Simulation summary

With PET-OMAD-S (machine-learned potential), we obtain for HgPb4STe4 (space group R3m) an energy of formation of -0.3 eV per atom.
Calculations on ZnAg2GeTe4 (space group I-4) with AM05 (remark: doubtful: it includes the strain energy of another functional's geometry) yield an energy of formation of -0.1 eV per atom.
Calculations on Sc4P3N (space group Pm-3m) with RPA@r2SCAN yield an energy of formation of -1.5 eV per atom.
With DFT-r2SCAN, we obtain for ScYSrTe4 (space group P2/m) an energy of formation of -1.7 eV per atom.
Calculations on RbBr3 (space group P-1) with optB86b-vdW (remark: doubtful: it includes the strain energy of another functional's geometry) yield an energy of formation of -1.2 eV per atom. When RbBr3 (Pnma) is measured, the formation enthalpy is -100 kcal/mol (298 K).
Calculations on Y6CoO12 (space group R-3) with DFT-HSE06 yield an energy of formation of -2.9 eV per atom.
Calculations on AlIr2ZrCa (space group I-4m2) with DFT (LDA) yield an energy of formation of -0.7 eV per atom.
With PET-MAD-S 1.6 (machine-learned potential), we obtain for Ti2RuHfN2 (space group Pm) an energy of formation of -1.1 eV per atom.
With vdW-DF3-opt1, we obtain for AgPt2Sc (space group I4/mmm) an energy of formation of -0.8 eV per atom.
With GAM, we obtain for Cr2MoRh6Pt3 (space group C2/m) an energy of formation of -0.2 eV per atom.
With PET-OMAD-S (machine-learned potential), we obtain for ZnSi3 (space group P-6m2) an energy of formation of 0.3 eV per atom.
With DFT-r2SCAN, we obtain for CdPbCaO2I2 (space group Cm) an energy of formation of -1.7 eV per atom.
Calculations on TiLi2F6 (space group P-31m) with DFT-HSE06 (remark: doubtful: it includes the strain energy of another functional's geometry) yield an energy of formation of -3.4 eV per atom.
Calculations on WCuS4 (space group P2/c) with DFT (LDA) (remark: doubtful: it includes the strain energy of another functional's geometry) yield an energy of formation of -0.4 eV per atom.
With rev-vdW-DF2, we obtain for ZrTaAl4 (space group F-43m) (remark: doubtful: it includes the strain energy of another functional's geometry) an energy of formation of -0.3 eV per atom.
With DFT-r2SCAN, we obtain for hexagonal FeGe (space group P6/mmm) an energy of formation of 0.0 eV per atom.